DFT results

Calculations on Nd11Ni4In9 (Cmmm) with r²SCAN yield a ΔHf of -0.58 eV per atom.
With HSE06+D3, we obtain for KAg2SbS4 (I-42m) a ΔHf of -0.47 eV per atom.
With r²SCAN, we obtain for Mg2HgZnS4 (I-4) a ΔHf of -1.12 eV per atom.
Calculations on BaGd2NiO5 (Immm) with r2SCAN+U yield a ΔHf of -3.06 eV per atom.
With r2SCAN+U, we obtain for CeMoF6 (Fm-3m) a ΔHf of -3.53 eV per atom.
With r2SCAN+rVV10, we obtain for NbCu (P4/nmm) a ΔHf of 0.16 eV per atom.
With r²SCAN, we obtain for Pr2Ir3Al (R-3m) a ΔHf of -0.82 eV per atom.
Calculations on Cu4Ag3 (I4/mmm) with r²SCAN yield a ΔHf of 0.06 eV per atom.
With r2SCAN+rVV10, we obtain for CdSe2O5 (C2/c) a ΔHf of -1.02 eV per atom. When CdSe2O5 (phase not stated) is measured, the formation enthalpy is -827.7 kJ/mol, or -1.072 eV/atom (298 K, approximate, derived from dissolution enthalpy, acid solution calorimetry).
Calculations on PbCd16Zn15Se32 (I-4m2) with HSE yield a ΔHf of -0.78 eV per atom.
Calculations on CaBe2Ge2-type LaNi2As2 with r²SCAN yield a ΔHf of -0.93 eV per atom.
With r2SCAN+D4, we obtain for Ge2S (Cmcm) a ΔHf of -0.12 eV per atom.
With r2SCAN+rVV10, we obtain for ordered In0.5Ga0.5N (I-42d) a ΔHf of -0.40 eV per atom.
Calculations on MgSb4Te7 (P-3m1) with r2SCAN+rVV10 yield a ΔHf of -0.27 eV per atom.
With r2SCAN+rVV10, we obtain for Ba2MgBr6 (P21/c) a ΔHf of -2.27 eV per atom.
Calculations on CdAlAsSe (R3m) with r2SCAN+rVV10 yield a ΔHf of -0.66 eV per atom.